At the r2SCAN+rVV10 level, cotunnite-type CaH2 (Pnma) shows an E_f of -0.70 eV atom⁻¹. Experimentally, CaH2 (Pnma) has a formation enthalpy of -186.2 kJ/mol (298 K).
At the DFT-LDA level, Ga2 Ir1 Rh1 (No. 123) shows an E_f of -0.56 eV atom⁻¹.